| Crystal | Space group | Case | Theory | Calculated band gap Eg [eV] |
|---|---|---|---|---|
| HfSe4Sn | P21/m | two-dimensional (2D) nanosheet, 2-layer | HSE06+D3 | 1.33 |
| Zr4AuIn3 | P4/mmm | (110) surface, 4.4 Å film | HSE06 | 0.00 |